First-principles data

According to PET-OMat-S (machine-learned potential), Sc$_3$TiNi$_2$Pd$_2$ in F222, orthorhombic has a formation energy referenced to the I4/mmm phases of Sc$_3$TiPd$_4$ and Sc$_3$TiNi$_4$ of 24.44 meV atom⁻¹.